DFT results

Compound	System	Functional	Remark	Distance from the attacked B to the leaving N [Å]	Distance from the attacked B to the molecule's Br [Å]	Distance from the molecule's Br to the transferred H [Å]	Distance from the leaving N to the transferred H [Å]
amorphous sp²-bonded BN	reaction B-N + HBr → B-Br + H-N of one molecule with one B-N bond, at one 1.48 Å bond picked as typical, with the attacked B bonded to 3 N, and the leaving N to 3 B at angles of 105° and 108° to the bond, at the transition state	r2SCAN+rVV10	the glass is a bond-switching model; the highest of 3 saddles	2.73	2.29	3.74	1.03